Calculated properties

With vdW-DF-cx, we obtain for K₄ZnSb₂ (space group R3̄m) an atomic volume of 42 Å3/atom.
With GGA-PBEsol, we obtain for KYIn2Cl6 (space group R3) (remark: doubtful: two programs disagree under PBEsol) an effective mass of electrons of 1.73 m_0.
Calculations on TiAgCuSn (space group F4̄3m) with r2SCAN meta-GGA yield a ΔEf of 0.1 eV/atom.
Calculations on B₄P₃Sb (space group Amm2) (+0.75% [100] uniaxial strain) with PBEsol on HSE06 bands + spin-orbit coupling (remark: doubtful) yield a directionally averaged electron mobility at 300 K of 810.0 cm² V⁻¹ s⁻¹, an electron mobility along the stress direction at 300 K of 1007 cm² V⁻¹ s⁻¹, a mean electron mobility transverse to the applied stress at 300 K of 711.2 cm² V⁻¹ s⁻¹, an isotropically averaged hole mobility (T = 300 K) of 2188 cm² V⁻¹ s⁻¹, a hole mobility parallel to the applied stress at 300 K of 3980 cm² V⁻¹ s⁻¹ and a 300 K mobility of holes averaged over directions perpendicular to the stress of 1292 cm² V⁻¹ s⁻¹.
With r2SCAN meta-GGA, we obtain for SrVF₆ (space group R3̄m) ((112̄0) plane strained biaxially by +1%) an atomic volume of 13 Å3/atom.
With SevenNet-l3i5 (machine-learned potential), we obtain for TaZrTi2N4 (space group Pmm2) a ΔEf of -1.5 eV/atom.
With r2SCAN0, we obtain for In₃AlP₃Sb (space group Pmm2) a theoretical band gap of 2.2 eV.
With GGA-PBEsol, we obtain for Y₂PdGa (space group Amm2) (remark: without LO-TO splitting) a highest optical phonon frequency at Γ of 192 cm^-1.